Co2MoZn2 [Cmmm, orthorhombic]; r2SCAN; Vzz at the Mo nucleus 2.05 ×10²¹ V/m²; (Vxx − Vyy)/Vzz at the Mo site 0.42; magnitude of e²qQ/h at the Mo site 1.09 MHz; highest Mo NQR frequency 0.317 MHz; Vzz at the Co nucleus 2.35 ×10²¹ V/m²; (Vxx − Vyy)/Vzz at the Co site 0.14
ErGaIr [Pnma, orthorhombic]; r2SCAN; CIE L* 77; CIE a* 0.00; b* value 1; C* (CIELAB color) 1
CaPbZn [P63mc, hexagonal]; r2SCAN; CIE L* 86; CIE a* -5; b* value 1; C* (CIELAB color) 5
C16H16O4S [P-1, triclinic]; r2SCAN; band gap Eg neglecting spin-orbit coupling (r2SCAN) 2.28 eV
NbCoNiZn [F-43m]; r2SCAN; ⟨μ_spin(Co)⟩ including induced moments 1.99 Bohr magnetons
CaCo2Ga2 [I4/mmm, tetragonal]; r2SCAN; average Bader charge of Ca 1.41 e; average Bader charge of Co -0.37 e; average Bader charge of Ga -0.33 e
As2CoTi6 [P-62m, hexagonal]; r2SCAN; maximum ρλ over the transport axes 66.4 ×10⁻¹⁶ Ω m²
F12KLi4Zn3 [Im-3, cubic]; HSE06; calculated Eg 0.00 eV
Cu5Ga7La [Imm2, orthorhombic]; r2SCAN; 5d-projected local density of states at the Fermi level per eV per lanthanum atom 0.46; 4f-projected local density of states at the Fermi level per eV per lanthanum atom 0.099; 3d-projected local density of states at the Fermi level per eV per copper atom 0.080; 4s-projected local density of states at the Fermi level per eV per gallium atom 0.065; 4p-projected local density of states at the Fermi level per eV per gallium atom 0.21
AuGa2Sc3 [P4/mmm, tetragonal]; r2SCAN; DOS at EF 0.57 per eV per atom
D019 AlZr3; r2SCAN; CIE L* 79; CIE a* 1; b* value -2; C* (CIELAB color) 2
AgAl7La2 [P4mm, tetragonal]; r2SCAN; DOS at EF 0.24 per eV per atom